wurtzite SiGe by DFT-PBEsol (remark: doubtful: it includes the strain energy of another functional's geometry) -> energy relative to the P21 structure 14.28 meV/atom
HfZrO4 in I4_1/a, no. 88 by DFT-PBE (remark: doubtful: it includes the strain energy of another functional's geometry) -> energy relative to the P21 structure 48.11 meV/atom